* bare Cu(111) surface, ordered monolayer of the thiol C4H10S (R-SH → RS* + ½ H2, R = butyl), molecular coverage 3.64 nm⁻², 1 per periodic cell: rev-vdW-DF2 (remark: this kind of calculation missed its lab check; without the metal adatoms that real thiolates bind; such changes were mostly too negative) ΔΦ -1.01 eV